First-principles data

ωB97M-V with measured sublimation enthalpies gives the reaction Ni(iPr-dad)2(g) + 12 NH3(g) → Ni(s) + 16 HCN(g) + 26 H2(g) (iPr-dad: 1,4-diisopropyl-1,4-diazabutadiene) (remark: this method missed its lab check) a reaction enthalpy at 298 K of 29.39 eV.

ωB97M-V with measured sublimation enthalpies and rev-vdW-DF2's formation energy of the solid predicts that the reaction 5 MoH2Cp2(g) + 3 SiH3CH3(g) → Mo5Si3(s) + 53/5 CpH(g) + 36/5 H2(g) (remark: this method missed its lab check) has a reaction enthalpy at 298 K of -2.67 eV.

ωB97M-V with measured sublimation enthalpies and rev-vdW-DF2's formation energy of the solid predicts that the reaction TiI4(g) + 1/2 Si2Cl6(g) + 7/2 H2(g) → TiSi(s) + 3 HCl(g) + 4 HI(g) (remark: this method missed its lab check) has a reaction enthalpy at 298 K of 3.67 eV.

ωB97M-V with measured sublimation enthalpies and rev-vdW-DF2's formation energy of the solid predicts that the overall reaction Ti(N(CH₃)₂)4(g) + 2 SiH₃N(CH₃)₂(g) → TiSi₂(s) + 4 HN(CH₃)₂(g) + 2 CH₃NCH₂(g) + 2 H₂(g) (remark: this method missed its lab check) has a reaction enthalpy at 298 K of 1.87 eV.

ωB97M-V with measured sublimation enthalpies predicts that the reaction Cu(hfac)(cod)(g) + 18/5 H2O(g) → Cu(s) + cod(g) + 14/5 CO2(g) + 11/10 C2H2(g) + 6 HF(g) (cod: 1,5-cyclooctadiene, hfac: hexafluoroacetylacetonate) (remark: this method missed its lab check) has a reaction enthalpy at 298 K of 0.46 eV.

ωB97M(2) with measured sublimation enthalpies predicts that the reaction Pt(CH3)3Cp(g) + 5 chd(g) → Pt(s) + 5 C6H6(g) + CpH(g) + 3 H2(g) + 3 CH4(g) (chd: 1,3-cyclohexadiene) (remark: the same calculation in ωB97M-V missed its lab check) has a reaction enthalpy at 298 K of -4.47 eV.

CCSD(T) with measured sublimation enthalpies and rev-vdW-DF2's formation energy of the solid predicts that the overall reaction Sc(N(CH₃)₂)3(g) + 3 Al(CH₃)₃(g) → Al₃Sc(s) + 3 CH₃NCH₂(g) + 3 C₂H₆(g) + 3 CH₄(g) has a reaction enthalpy at 298 K of -0.94 eV.

ωB97M(2) with measured sublimation enthalpies and rev-vdW-DF2's formation energy of the solid gives the reaction Sc(MeCp)3(g) + SiH3Cl(g) → ScSi(s) + 3 cyclo[C(CH2)CHCHCHCH](g) + 5/2 H2(g) + HCl(g) (remark: the same calculation in ωB97M-V missed its lab check) a reaction enthalpy at 298 K of 6.18 eV.

ωB97M-V with measured sublimation enthalpies gives the reaction Ru(C2H5)Cp(CO)2(g) + 5/2 HCHO(g) → Ru(s) + 7/2 C2H2(g) + 9/2 CO(g) + 4 H2(g) (remark: this method missed its lab check) a reaction enthalpy at 298 K of 8.20 eV.

ωB97M-V with measured sublimation enthalpies predicts that the reaction Ir(C2H4)2(acac)(g) + 14 HCOOH(g) → Ir(s) + 23 CO(g) + 29/2 H2(g) + 7 H2O(g) (acac: acetylacetonate) (remark: this method missed its lab check) has a reaction enthalpy at 298 K of 14.75 eV.

ωB97M(2) with measured sublimation enthalpies gives the reaction Rh(Me-amd)(CO)2(g) → Rh(s) + CH3NC(CH3)NCH2(g) + 2 CO(g) + 1/2 H2(g) (Me-amd: N,N'-dimethylacetamidinate) (remark: the same calculation in ωB97M-V missed its lab check) a reaction enthalpy at 298 K of 1.81 eV.

CCSD(T) with measured sublimation enthalpies predicts that the reaction WO2Cl2(g) + 3/2 Si2H6(g) → W(s) + SiCl2(g) + 2 SiO(g) + 9/2 H2(g) has a reaction enthalpy at 298 K of 2.68 eV.

CCSD(T) with measured sublimation enthalpies and rev-vdW-DF2's formation energy of the solid predicts that the net deposition reaction 5Ti(CH₃)Cl₃(g) + 27SiHCl₃(g) = Ti₅Si₃(s) + 24SiCl₄(g) + 11H₂(g) + 5CH₄(g) has a reaction enthalpy at 298 K of -4.84 eV.

ωB97M-V with measured sublimation enthalpies and rev-vdW-DF2's formation energy of the solid gives the reaction 4 Al(CH3CH(CH2)CH3)3(g) + 9/2 [Cu(Me-amd)]2(g) → Cu9Al4(s) + 9 HMe-amd(g) + 12 CH3C(CH2)CH3(g) + 3/2 H2(g) (HMe-amd: N,N'-dimethylacetamidine, Me-amd: N,N'-dimethylacetamidinate) (remark: this method missed its lab check) a reaction enthalpy at 298 K of -0.24 eV.